Q: What does r2SCAN-D4/SMD//B3LYP-D4 give for oxidation of the Si-Si bond of a cluster-model native oxide of silicon, SiH(OSiH3)(SiH3)-SiH3, by H2O2 with added HF in water (multi-step oxidation pathway, 3 extra explicit waters, 1 mol L⁻¹ pre-associated etchant) (remark: this method missed its lab check; the change with temperature is unreliable)?
A: The base-10 logarithm of the per-bond Eyring rate in s⁻¹ at 80 °C and a pre-associated etchant concentration of 1 mol L⁻¹ is 1.3.

Task: estimate the r2SCAN result for carbon on the oxygen site next to yttrium on the hafnium site in polar orthorhombic hafnia (Pca21) (charge +1, at a 3-fold site of O, C1 symmetry, atom: the defect's C, with 2 O and 2 Hf as neighbours).
Answer: largest eigenvalue of the on-site force-constant matrix (all other atoms held fixed) 34.4 eV/Å², on-site IFC (intermediate axis, other atoms fixed) 14.5 eV/Å² and lowest eigenvalue of the single-atom Hessian (all other atoms frozen) 11.6 eV/Å²